1. WMoS2Te2 in P-6m2, Ta substituting for Mo, 1 in 4: PBE+D3(BJ) substitution energy E_sub -1.34 eV
2. AuCdSn2 in P-3m1, (10-10) surface, 3.9 Å film: GGA-PBEsol N(E) within ~0.2 eV of E_F 0.532 states/eV per atom
3. TiZr2N3 in P-3m1, neutral B interstitial, 24-atom simulation cell, with respect to the elemental phases: optB88-vdW (remark: doubtful: it includes the strain energy of another functional's geometry) formation enthalpy 4.31 eV
4. CdGe2SiTe5 in P3m1: rev-vdW-DF2 a-axis length 4.134 Å, unit cell dimension c 16.47 Å